DFT results

| crystal | symmetry | case | theory | remark | result |
|---|---|---|---|---|---|
| β-NaFeO2-type MgSiN2 | - | holes | HSE06+SOC | - | max. power factor/τ (T = 300 K) 16 ×10¹⁰ W/(m K² s); max. power factor/τ (T = 600 K) 38 ×10¹⁰ W/(m K² s); max. power factor/τ (T = 900 K) 51 ×10¹⁰ W/(m K² s) |
| AlCuTeSe | Cc, no. 9 | holes | HSE06+SOC | - | max. power factor/τ (T = 300 K) 8.0 ×10¹⁰ W/(m K² s); max. power factor/τ (T = 600 K) 28 ×10¹⁰ W/(m K² s); max. power factor/τ (T = 900 K) 48 ×10¹⁰ W/(m K² s) |
| Bi2OSe2 | Cmc2_1, no. 36 | conduction-band electrons | r2SCAN+SOC | The undoped crystal's own electrons and holes change the coefficient by 10 μV/K or more up to 10¹⁸ per cm³ at 900 K, and the second set's often at heavier doping and lower temperature too. Those values hang on the gap, and on giving electrons and holes the same relaxation time. r2SCAN usually makes a gap too narrow. HSE06 gives these bands a gap of 0.79 eV | max. power factor/τ (T = 300 K) 5.0 ×10¹⁰ W/(m K² s); max. power factor/τ (T = 600 K) 17 ×10¹⁰ W/(m K² s); max. power factor/τ (T = 900 K) 29 ×10¹⁰ W/(m K² s) |
| SnCdSbAs | I2_12_12_1, no. 24 | holes | r2SCAN+SOC | The undoped crystal's own electrons and holes change the coefficient by 10 μV/K or more up to 10¹⁹ per cm³ at 300 K, up to 10¹⁹ at 600 K and up to 10²⁰ at 900 K, and the second set's often at heavier doping and lower temperature too. Those values, of which some even have their sign reversed, hang on the gap, and on giving electrons and holes the same relaxation time. r2SCAN usually makes a gap too narrow. HSE06 gives these bands a gap of 0.01 eV | maximum power factor divided by relaxation time at 300 K with a Seebeck coefficient magnitude of at least 100 μV/K 4.1 ×10¹⁰ W/(m K² s); maximum power factor divided by relaxation time at 600 K with a Seebeck coefficient magnitude of at least 100 μV/K 16 ×10¹⁰ W/(m K² s); maximum power factor divided by relaxation time at 900 K with a Seebeck coefficient magnitude of at least 100 μV/K 39 ×10¹⁰ W/(m K² s) |
| Na2SO4-III | - | conduction-band electrons | r2SCAN+SOC | - | max. power factor/τ (T = 300 K) 3.0 ×10¹⁰ W/(m K² s); max. power factor/τ (T = 600 K) 8.5 ×10¹⁰ W/(m K² s); max. power factor/τ (T = 900 K) 15 ×10¹⁰ W/(m K² s) |
| V2PdO6 | C2/c, no. 15 | holes | r2SCAN+SOC | The undoped crystal's own electrons and holes change the coefficient by 10 μV/K or more up to 10¹⁸ per cm³ at 600 K and up to 10¹⁹ at 900 K, and the second set's often at heavier doping and lower temperature too. Those values hang on the gap, and on giving electrons and holes the same relaxation time. r2SCAN usually makes a gap too narrow. HSE06 gives these bands a gap of 1.99 eV | max. power factor/τ (T = 300 K) 6.5 ×10¹⁰ W/(m K² s); max. power factor/τ (T = 600 K) 14 ×10¹⁰ W/(m K² s); max. power factor/τ (T = 900 K) 19 ×10¹⁰ W/(m K² s) |
| BeCdGe2As4 | I-4 | electrons | r2SCAN+SOC | The undoped crystal's own electrons and holes change the coefficient by 10 μV/K or more up to 10¹⁹ per cm³ at 900 K, and the second set's often at heavier doping and lower temperature too. Those values hang on the gap, and on giving electrons and holes the same relaxation time. r2SCAN usually makes a gap too narrow. HSE06 gives these bands a gap of 0.91 eV | maximum power factor divided by relaxation time at 300 K with a Seebeck coefficient magnitude of at least 100 μV/K 4.3 ×10¹⁰ W/(m K² s); maximum power factor divided by relaxation time at 600 K with a Seebeck coefficient magnitude of at least 100 μV/K 14 ×10¹⁰ W/(m K² s) |
| HgAg2SiS4 | Pmn2_1, no. 31 | conduction-band electrons | HSE06+SOC | - | max. power factor/τ (T = 300 K) 1.9 ×10¹⁰ W/(m K² s); max. power factor/τ (T = 600 K) 5.1 ×10¹⁰ W/(m K² s); max. power factor/τ (T = 900 K) 9.2 ×10¹⁰ W/(m K² s) |
| C10H24BrN2NaO5 | C2, no. 5 | holes | r2SCAN+SOC | The holes are so heavy that they may hop rather than move in bands, which the calculation assumes | max. power factor/τ (T = 300 K) 1.4 ×10¹⁰ W/(m K² s); max. power factor/τ (T = 600 K) 0.97 ×10¹⁰ W/(m K² s); max. power factor/τ (T = 900 K) 0.78 ×10¹⁰ W/(m K² s) |
| HT-clinoenstatite MgSiO3 | - | conduction-band electrons | HSE06+SOC | - | max. power factor/τ (T = 300 K) 2.8 ×10¹⁰ W/(m K² s); max. power factor/τ (T = 600 K) 7.7 ×10¹⁰ W/(m K² s); max. power factor/τ (T = 900 K) 14 ×10¹⁰ W/(m K² s) |
| CaSeO3 | P2_1/c, no. 14 | holes | HSE06+SOC | - | max. power factor/τ (T = 300 K) 17 ×10¹⁰ W/(m K² s); max. power factor/τ (T = 600 K) 27 ×10¹⁰ W/(m K² s); max. power factor/τ (T = 900 K) 28 ×10¹⁰ W/(m K² s) |
| CuSe2Cl | P2_1/c, no. 14 | conduction-band electrons | HSE06+SOC | - | max. power factor/τ (T = 300 K) 4.4 ×10¹⁰ W/(m K² s); max. power factor/τ (T = 600 K) 12 ×10¹⁰ W/(m K² s); max. power factor/τ (T = 900 K) 20 ×10¹⁰ W/(m K² s) |